| Compound | Symmetry | Method | Calculated band gap [eV] | measured |
|---|---|---|---|---|
| Ca2TiVO6 (calcium titanium vanadium oxide) | P21/c | HSE06 | 2.01 | - |
| Nb2Mo4C5 | C2/m | r2SCAN | 0.00 | - |
| CuSeO4 | P-1 | r²SCANh | 3.27 | - |
| MgAl2GeSb4 | I-42m | r²SCAN+rVV10 | 0.75 | - |
| chalcopyrite BeSnAs2 | - | G0W0 with spin-orbit coupling | 1.41 | - |
| Chevrel-phase MgMo3Se4 | P-1 | r²SCANh | 1.95 | - |
| Ba3SiTeSe4 | I4/mcm | DD-r²SCANH with spin-orbit coupling | 2.72 | - |
| BiInS (bismuth indium sulfide) | C2/m | HSE06 | 0.79 | - |
| Ca-Cu-Ga compound CaCu2Ga2 | I4/mmm | r2SCAN | 0.00 | - |
| Ag11MnGeAs3Se16 | Cm | r²SCAN+rVV10 | 0.26 | - |
| Zn3W2TeO12 | P2/c | HSE06 | 4.55 | - |
| LiCu7Mo3O16(ClO4) | Pm | r²SCANh | 2.29 | - |
| ZrZnAlGe (zirconium zinc aluminum germanide) | I-4m2 | r2SCAN | 0.00 | - |
| wolframite-type InNbO4 | - | r²SCANh | 4.67 | - |
| Cd7InP16 (cadmium indium phosphide) | P1 | r²SCANh | 0.78 | - |
| HfGe2O6 | P42/mnm | HSE06 | 4.37 | - |
| WCd7As16 (tungsten cadmium arsenide) | I222 | HSE06 | 0.52 | - |
| HfSnO4 (hafnium tin oxide) | Cmmm | HSE06 | 4.12 | - |
| Mo4Sb2O17 | P-1 | HSE06 | 2.52 | - |
| BaLu2Te4 (barium lutetium telluride) | Pnma | HSEsol | 1.21 | - |
| GdAl23Si6O48 | Pm | HSE06 | 6.39 | - |
| Rb5Sc5In8O21 (rubidium scandium indium oxide) | P1 | r²SCANh | 2.90 | - |
| orthorhombic GeS | Pnma | HSE06 | 1.66 | band gap = 1.8 eV (300 K) |
| Li2MgHfZrN4 | P21/m | HSE06 | 2.45 | - |